DFT results

r²SCAN+SOC gives the HfPd₂Cu (100) surface (space group Pmmn, no. 59) (slab thickness = 6.8 Å) a work function of 4.30 eV.

HSE06 predicts that the FePt₅Zn₄ (110) surface (space group P4/mmm, no. 123) (slab thickness = 7.9 Å) has a magnetic moment of 0.37 μB/atom.

HISS predicts that SnGeSeTe (space group R3m, no. 160) has a computed band gap of 0.49 eV.

HSE06 predicts that the (001) surface plane of cadmium telluride (CdTe) (space group Pnma, no. 62) (slab thickness = 15.3 Å) has a computed band gap of 1.91 eV. When bulk CdTe (sphalerite, F-43m) is measured, the band gap is 1.5 eV (at Γ).

r2SCAN gives dihafnium nitride (Hf₂N) (space group P3̄m1, no. 164) a lattice constant a of 3.225 Å, a lattice constant c of 5.162 Å, a density of 13.25 g/cm³, a mean distance to the nearest neighbour of 2.259 Å and a shortest distance between two atoms of 2.259 Å.

PBEsol gives Sr-site Y (Y_Sr) (site 1 of 2) in Sr₃SbO₆ (space group R3̄, no. 148) (1 out of 12) a density of states within about 0.4 eV of the Fermi level of 0.723 states/eV per atom.

HSE06 gives a neutral Al-on-Co antisite (13-fold site) in Co2Cu2Al3 (space group Cm) (35-atom cell) a density of states within about 0.4 eV of the Fermi level of 0.194 states/eV per atom, a spin polarisation near the Fermi level of -16.52 %, a net spin moment of the cell of 13.63 μB and a largest spin moment on one atom of 1.771 μB.

rVV10 gives a sheet of ZrTeS₄ (space group P2/m, no. 10) (layer count 1) a cleavage energy of 0.35 J/m2.

HISS+SOC predicts that the Ag₂HgGeSe₄ (100) surface (space group I4̄2m, no. 121) (slab thickness = 14.7 Å) has a computed band gap of 1.38 eV.

r²SCAN+D3(BJ) predicts that a neutral Si vacancy (10-fold site) in Y5Si3 (space group I4/mcm) (32-atom cell) has a density of states within about 0.4 eV of the Fermi level of 1.010 states/eV per atom.

r²SCAN+D3(BJ)-ATM gives a neutral vanadium antisite on the In site (site 1 of 2) in ZnIn₂VO₆ (space group P1, no. 1) (supercell size: 30 atoms, reference: pure elements) a formation energy of -1.90 eV.

r2SCAN gives Fe-site Pt (Pt_Fe) in CaMnFeSi₂ (space group I4̄m2, no. 119) (1 out of 5) a substitution energy of -1.81 eV.